Calculations on orthorhombic GeNbTa (Fmmm, No. 69) (uniaxially strained by +2% along [001], zero transverse strain) with HSE06 hybrid DFT yield a frequency of the lowest Γ-point optical mode (negative values denote imaginary frequencies) of 36.75 cm^-1. With r²SCAN+rVV10, we obtain for rhombohedral GeInTe (R-3m, No. 166) a frequency of the lowest Γ-point optical mode (negative values denote imaginary frequencies) of 32.97 cm^-1. With MACE-MPA-0 (machine-learned potential), we obtain for orthorhombic C2SiVW2 (Amm2, No. 38) a frequency of the lowest Γ-point optical mode (negative values denote imaginary frequencies) of 83.85 cm^-1. Calculations on ScTaO4 (I-4m2) (-1.5% uniaxial strain along [001]) with DFT-LDA yield a frequency of the lowest Γ-point optical mode (negative values denote imaginary frequencies) of 110.6 cm^-1.